{"compound": "NbMoCu₆", "space_group": "P6̄m2", "method": "r²SCAN", "volume [Å³ per atom]": 13}
{"compound": "ZrTa2TiSi4", "space_group": "Pmm2", "method": "PBEsol", "volume [Å³ per atom]": 16}
{"compound": "ordered Sn₀.₅Ge₃.₅Hf₃", "space_group": "C2/m", "method": "PET-OMat-S (machine-learned potential)", "remark": "doubtful: it relaxed to a cell whose proportions differ from the given one's by over 8%; without LO-TO splitting", "highest zone-center phonon frequency [cm⁻¹]": 207}
{"compound": "ordered Zr₀.₅Ti₀.₅Si₀.₅Ge₀.₅", "space_group": "Pm", "method": "LDA", "density of states within about 0.2 eV of the Fermi level [states/eV per atom]": 0.272}
{"compound": "ordered Hg₀.₂₅Zn₀.₇₅S", "space_group": "P4̄m2", "system": "+2.4% biaxial strain in the (001) plane, other dimensions held", "method": "PBEsol", "lowest optical phonon at the zone centre (negative if imaginary) [cm⁻¹]": 36.12}
{"compound": "InSe", "space_group": "P6₃/mmc", "system": "on the lattice of InTe", "method": "r²SCAN", "mean distance to the nearest neighbour [Å]": 3.134, "mean distance from the Se site to its 6 nearest neighbours [Å]": 3.134}
{"compound": "HgTiO₂Cl₂", "space_group": "Pmm2", "method": "PBE+D3(BJ)", "mean electron effective mass [electron masses]": 0.70}
{"compound": "CsLiSnN₂", "space_group": "P4̄m2", "system": "+1% biaxial strain in the (001) plane, other dimensions held", "method": "r²SCAN", "mean electron effective mass [electron masses]": 0.23}